Calculated properties

SiCH3/MoSi2(10-11) (hexagonal phase, Si termination)
functional: rev-vdW-DF2
minimum Si-Si bond length between adsorbate and surface: 2.48 Å
minimum adsorbate–surface Si–Mo distance: 2.59 Å
d(C–H) in the adsorbate: 1.10 Å
d(C–Si) in the adsorbate: 1.89 Å

SiH3SiH on the mixed nickel/silicon-terminated NiSi (111) surface
functional: rev-vdW-DF2
remark: some starts fell apart, so it may be short-lived
minimum Si-Si bond length between adsorbate and surface: 2.37 Å
r_max(Si–H), adsorbate-internal bonds: 1.51 Å
silicon–silicon bond length in the adsorbate: 2.35 Å